## PtAl2 (platinum dialuminide) (space group Fm-3m), Pd_Al, Δμi ≤ 0 and vacancy E_f ≥ 0 as the only bounds on the rich limits, no limits from other compounds
optB86b-vdW on r2SCAN geometries results
remark: not checked against measurements
solution energy (Pt-rich, Pd from bulk Pd): -0.33 eV
solution energy (Al-rich, Pd from bulk Pd): 1.00 eV

## (-111) surface of monoclinic HfO2, originally clean, then Cl-substituted (O replaced by 2 Cl, 0.8 per nm²), recoil ejection of HfCl from the surface, outward-normal kick to the whole HfCl group incl. shared ligands, 6 Hf-O and 1 Cl-Hf bonds to the surface, Hf 2.45 Å below the highest atom, 1.31 nm² cell, 0 K, one trajectory, 19.76 eV recoil
r2SCAN molecular dynamics results
gain in potential energy (at 288.62 fs): 14.23 eV

## Ta (tantalum metal) (space group Im-3m), unsupported nanowire of diameter 1.54 nm with its axis along [110], made, 48 atoms in one repeat length
PBEsol on rescaled r2SCAN geometries results
remark: functionals differ widely on its moments
largest atomic magnetic moment: 0.00 μB

## pristine Ir(111), ordered monolayer of the carboxylic acid C7H6O2 (R-COOH → RCOO* + ½ H2, R = phenyl), 2-molecule cell, 3.93 molecules/nm²
r2SCAN+rVV10 on rev-vdW-DF2 geometries results
remark: not checked against measurements
work function of the uncoated surface: 5.64 eV

## elementary step AlI* → Al* + I* on the mixed Al/Ir-terminated IrAl(110) surface bearing 7.8 pre-adsorbed Cl per nm², A = 1.02 nm²
optB88-vdW//rev-vdW-DF2 results
remark: this method puts whole depositions too far uphill; the layer rearranges into a higher form than its reference, and a lower one may exist; the surface itself rearranges; an adsorbed state may be short-lived
reaction energy (each species adsorbed separately): 3.29 eV

## amorphous In-Ga mixed oxide with a molar In-to-Ga ratio of 2:1, In atom (neighbours O at 2.04, 2.10, 2.11 and 2.14 Å; nearest metal Ga at 3.38 Å; 4.35 Å from the defect) at an O vacancy (charge +1; the missing O was bonded to 2 In and 1 Ga; nearest metals In at 2.0 Å, Ga at 2.0 Å, In at 2.0 Å, In at 3.5 Å and In at 3.9 Å)
LAK on r2SCAN geometries results
remark: not checked against measurements; a learned potential made the glass; the structure isn't a minimum in HSE06; it may ionize in a larger cell; the isotropic part lacks core polarization; this form is never the stable one in HSE06
isotropic ¹¹⁵In hyperfine coupling: 92.0 MHz
principal ¹¹⁵In hyperfine value (smallest in size): 91.0 MHz
principal ¹¹⁵In hyperfine value (middle in size): 92.0 MHz
principal ¹¹⁵In hyperfine value (largest in size): 94.0 MHz

## Al (aluminum) (space group Fm-3m), Mg randomly substituted for Al, concentration of 12.0 per 100 host sites
PBEsol results
density: 2.63 g/cm³
volume change from the perfect crystal with as many sites (uncertain by 0.5 points or more): 3.9 %

## bixbyite indium(III) oxide, Cd_In, charge +1, spin 1, on the In site with 6 O at a mean 2.19 Å, about C2 symmetry, nucleus: O with 1 Cd at 2.15 Å and 3 In at 2.18 to 2.21 Å, 2.84 Å from the atom with the most spin, mean of 2 alike
DD-PBE0 on HSE06 geometries results
remark: a lower, rearranged state exists
isotropic ¹⁷O hyperfine coupling a: -6.54 MHz
axial ¹⁷O hyperfine coupling b (A∥ = a + 2b): -8.89 MHz
quadrupole coupling eQVzz/h of ¹⁷O: -2.29 MHz
net spin on the atom (in its Voronoi cell): 0.105 electrons

## Re on Zr's site in amorphous Cu50Zr50, mean over sites
r2SCAN results
remark: not checked against measurements; a learned potential made the glass; only 1 site gave a value
substitution energy (against bulk Re and bulk Zr): 0.79 eV

## zinc-blende GeSi (space group F-43m), S on Ge's site, ordered model, neutral, 1e20 defects/cm³
r2SCAN + T-matrix and Boltzmann transport results
remark: this method missed its lab check; rough, as its electronic state depends on the k-points; the real, disordered material conducts heat much less well; rough, as a distortion around the defect is nearly unstable; sensitive to a small gap between the defect's levels
lattice thermal conductivity at 300 K (free paths limited by boundaries to 20 nm): 6.99 W/(m K)
lattice thermal conductivity at 300 K (free paths limited by boundaries to 100 nm): 11.9 W/(m K)
lattice thermal conductivity at 300 K (free paths limited by boundaries to 1000 nm): 15.4 W/(m K)

## diamond cubic silicon, (Sn_Si + N_i) complex, total magnetic moment 0 μB for q = +1 and 1 μB for q = 0
HISS results
remark: such values missed their lab check
vertical emission energy if radiative (electron capture at charge +1): 0.51 eV
vertical photoionization energy (electron release from charge 0): 0.76 eV
vertical emission energy if radiative (hole capture at charge 0): 0.66 eV
vertical photoionization energy (hole release from charge +1): 0.92 eV

## amorphous In-Ga mixed oxide with a molar In-to-Ga ratio of 1:2, O atom (of a hydroxyl; neighbours Ga at 2.02 Å (which has 6 O), In at 2.26 Å (5 O), In at 2.35 Å (7 O); H at 0.994 Å; 0.99 Å from the defect) at interstitial H (charge -1; as a hydroxyl; nearest metals Ga at 2.3 Å, Ga at 2.5 Å, In at 2.5 Å, Ga at 2.9 Å and In at 3.0 Å)
HSE06 on r2SCAN geometries results
remark: such values missed their lab check; a learned potential made the glass; metals trap two of the electrons, and in HSE06 such forms are almost never as stable as charge +1; includes a lasting rearrangement of the glass
quadrupole coupling C_Q of ¹⁷O: -4.15 MHz
field-gradient asymmetry η: 0.68